DFT results

When AuTlS2 (P4/mbm, tetragonal) is calculated with r2SCAN+SOC (remark: doubtful: the gap is so narrow that the bands may be crossed or inverted), the calculated band gap is 0.05 eV. When a (11-20)-oriented surface of CaHgI2 (R-3m, rhombohedral) (slab thickness = 19.7 Å) is calculated with HSE06, the calculated band gap is 3.89 eV. When Ru4Si3Ge (R3, rhombohedral) is calculated with HSE06, the calculated band gap is 0.69 eV. Experiment gives bulk Ga0.5In0.5As (alloy, F-43m) a band gap of 0.75 eV. When the (11-20) surface of InGaAs2 (R-3m) (3.9 Å film) is calculated with HSE06, the calculated band gap is 0.00 eV. We ran PBEsol on a film with its surfaces parallel to the (11-20) planes of VGaO2 (about 8 Å thick, orientation given in the ordered crystal's axes, with aluminum in place of the outermost gallium) and found that its calculated band gap is 0.00 eV. When Ga4PAs2Sb (I-4, tetragonal) is calculated with GW (G₀W₀@r2SCAN), the calculated band gap is 1.31 eV. We ran LDA on La3ZnIn2 (P-3m1, trigonal) and found that its calculated band gap is 0.00 eV. When a (10-10)-oriented surface of Na3Ba3PBi2 (P-62m, hexagonal) (slab thickness = 14.5 Å) is calculated with HSE06, the calculated band gap is 0.71 eV. We ran r2SCAN+D3(BJ) on a sheet of TiSn4S8Se2 (C2/m) (1 layer) and found that its calculated band gap is 0.60 eV. When a (110)-oriented surface of TiPd4 (I4/m, tetragonal) (slab thickness = 8.7 Å) is calculated with HSE06, the calculated band gap is 0.00 eV. When Cs4IrO4 (C2/m, monoclinic) is calculated with HSE06, the calculated band gap is 2.08 eV. We ran DD-r2SCANH on Cs2Na2SeTe (P4mm, tetragonal) and found that its calculated band gap is 3.81 eV. We ran r2SCAN on YGaAl2 (P4/mmm) and found that its calculated band gap is 0.00 eV. When a (010)-oriented surface of PbCd2ZnSe4 (Cm, monoclinic) (slab thickness = 8.5 Å) is calculated with N12, the calculated band gap is 1.43 eV. We ran HISS on a (11-20)-oriented surface of MgAgCl3 (R-3, rhombohedral) (slab thickness = 13.0 Å) and found that its calculated band gap is 5.07 eV. When a 2D sheet of WMo2ReSe8 (Pm, monoclinic) (3 ML) is calculated with HSE06+D3(BJ), the calculated band gap is 0.00 eV. In experiments on SnO2 (tetragonal, P42/mnm), the band gap is 3.54 eV (300 K). When SnO2 (I4_1/amd, tetragonal) is calculated with revPBE0, the calculated band gap is 4.30 eV. We ran HSE06 on the (010) surface of Sc2Pt2Ga3Al (Cm) (6.3 Å film) and found that its calculated band gap is 0.00 eV. We ran HSE06 on SrSnS2 (P21/m) and found that its calculated band gap is 0.91 eV. We ran HSE06 on a (11-20)-oriented surface of CrRh3 (P-6m2, hexagonal) (slab thickness = 4.0 Å) and found that its calculated band gap is 0.00 eV. When the (111) surface of vacancy-ordered double perovskite Rb2ZrCl6 (Fm-3m) (5.8 Å film) is calculated with PBEsol, the calculated band gap is 3.73 eV. We ran HISS on a (110)-oriented surface of Rh4Co (I4/m, tetragonal) (slab thickness = 8.3 Å) and found that its calculated band gap is 0.00 eV. We ran OFR2 on MgNi3F8 (R-3m, rhombohedral) and found that its calculated band gap is 2.15 eV. We ran HISS on the (001) surface of Pd4Ag (Immm) (20.8 Å film) and found that its calculated band gap is 0.00 eV.